{"compound": "half-Heusler TiPtGe", "space_group": "F-43m", "system": "Te substituting for Ge, 12.5% Te", "method": "HSE06", "remark": "doubtful: the moment doesn't fit the electron count, so bands are partly filled on this k-mesh", "theoretical widest gap near the Fermi level [eV]": 1.302, "theoretical gap between filled and empty levels [eV]": 0.000, "net spin moment of the cell [μB]": 1.002, "largest spin moment on one atom [μB]": 0.125}
{"compound": "WMoSe₂Te₂", "space_group": "No. 25", "system": "neutral selenium antisite on the tellurium site (next to 3 W), periodic cell with 24 atoms", "method": "RS-DDH", "theoretical widest gap near the Fermi level [eV]": 1.126, "theoretical gap between filled and empty levels [eV]": 1.126}
{"compound": "NaInSi₂O₆(001) surface", "space_group": "No. 15", "system": "t_film = 10.3 Å", "method": "PBEsol", "surface energy [J/m2]": 1.23}
{"compound": "sodium sulfhydrate (NaHS)", "space_group": "No. 160", "method": "PBEsol", "formation energy [eV/atom]": -0.71, "experiment": "NaHS (R-3m): formation enthalpy -237.23 kJ/mol, or -0.81957 eV/atom (298 K)"}
{"compound": "Rb2SiH5F", "space_group": "I4mm", "system": "(100) surface, 11.4 Å film", "method": "revTPSS", "electron affinity [eV]": 1.28}
{"compound": "Pt2Se3Te", "space_group": "P3m1", "method": "r2SCAN+D3(BJ)", "density of states within about 0.4 eV of the Fermi level [states/eV per atom]": 0.282}
{"compound": "MnPt2Al4", "space_group": "R-3m", "method": "BEEF-vdW", "remark": "doubtful: it includes the strain energy of another functional's geometry", "formation energy [eV/atom]": -0.74}
{"compound": "Hf₃Ru₃Ge₂Si", "space_group": "No. 189", "method": "r2SCAN+SOC", "density of states within about 0.4 eV of the Fermi level [states/eV per atom]": 0.401}